HSE predicts that the tetragonal Sr2Fe2OSe2F2(103) surface in I4/mmm, #139 (Se-terminated, with F beneath, from the bulk band edges) has a CBM depth below vacuum of 2.28 eV.
r²SCAN gives the (20-1) surface of CoV2Se4 in C2/m (ending in Se over VSe, from the bulk band edges) a CBM depth below vacuum of 5.03 eV.
HSE gives the zircon-type lutetium arsenate(110) surface (terminated by 2 O, with LuAs beneath, from the bulk band edges) a CBM depth below vacuum of 3.44 eV.
r²SCAN gives the B1 sodium chloride(110) surface (NaCl-terminated, with NaCl beneath, from the bulk band edges) a CBM depth below vacuum of 1.07 eV. Experiment gives NaCl (rock salt, Fm-3m) an electron affinity of 0.5 eV (single crystal, from lowering of Na work function at Na colloids in NaCl, photoconductivity versus photoemission threshold).
HSE predicts that the triclinic CoMnV4O12(01-1) surface in P1, #1 (terminated by 2 O, with CoV2 beneath, from the bulk band edges) has a CBM depth below vacuum of 5.44 eV.
HSE gives the (130) surface of Sr2ZnHfS5 in Cmc21 (ending in S over S and S, from the bulk band edges) a CBM depth below vacuum of 4.27 eV.
r²SCAN predicts that the rhombohedral Ba6Y2W3O18(0001) surface in R-3m, #166 (Ba-terminated, with 3 O beneath, from the bulk band edges) has a CBM depth below vacuum of 1.88 eV.
r²SCAN gives the tetragonal Cu2AlBS4(101) surface in I-4, #82 (S-terminated, with B, S and Al beneath, from the bulk band edges) a CBM depth below vacuum of 3.59 eV.